According to DFT (r2SCAN), ZnHf3N (130) in Cmcm has a surface energy of 1.95 J/m².
According to DFT (r2SCAN), PbBe2Zr2 (110) in P4/mbm has a surface energy of 1.63 J/m².
According to r²SCAN+rVV10, MgZn4Se5 in P3m1 has a crystallographic density Dx of 4.88 g/cm³, an energy relative to competing phases of 18 meV atom⁻¹ and a cohesive energy (E_coh) of 3.14 eV/atom.
According to DFT (r2SCAN), Al20InGd11O48 (011) in F222 (remark: may be polar) has a surface energy of 2.36 J/m².
According to r²SCAN+rVV10, Cd4Te3S in P-4m2 has an equilibrium crystal shape (ECS) elongation of 1, a Wulff shape flatness of 1.03, a proportion of the equilibrium particle surface occupied by the dominant facet type of 63 %, a weighted surface energy of the Wulff shape of 0.39 J/m², an E_form (5 nm NP) of -0.459 eV/atom and a sphericity of the equilibrium crystal shape of 0.92.
At the DFT (r2SCAN) level, PaHfTc2 in Fm-3m shows a net magnetic moment μ of 0.00 Bohr magnetons per atom.
According to DFT (r2SCAN), the (015) surface of FeNi2 in Immm has a surface energy of 2.44 J/m².
According to HSEsol, Be2Si2AsP3 in C2 has a calculated direct band gap of 1.66 eV, a crystallographic density Dx of 2.98 g/cm³ and an energy relative to competing phases of 4 meV atom⁻¹.
At the DFT (r2SCAN) level, GaAg2Ba in R-3m shows a calculated VBM–CBM gap of 0.00 eV.
According to r²SCAN+U, V2TiO4 in P-1 has a modulus of elasticity in shear of 91 GPa and an elastic modulus of 231 GPa.
According to RPBE, HfSc2N3 (10-12) in P-3m1 has a H adsorption energy (RPBE) of -0.05 eV, a N adsorption energy (RPBE) of 0.94 eV and a hydrogen adsorption energy minus nitrogen adsorption energy calculated with the RPBE functional of -0.99 eV.
According to the study of a defect (r²SCAN+rVV10, against HSE06's band edges), Ca_{Dy} in DyTlS2 in R-3m has a dopant formation energy at mid-gap of -0.62 eV.
According to HSE06, as a correction to r²SCAN, the (111) surface of Y3ScO6 in Ia-3 (against: InP) has an IP (HSE06) of 6.89 eV and a depth of the HSE06 conduction band minimum below the vacuum level of 1.53 eV.
At the r²SCANh level, Mo12Zn11MgO48 in C2 shows a cell volume per atom of 10.8 Å³/atom.
At the hybrid DFT (HSE06) level, ZnSr3ON2 in P4/mmm shows an E_form of -1.15 eV/atom.
According to DFT (r2SCAN), Pt7Li (331) in Fm-3m has a surface energy of 1.95 J/m².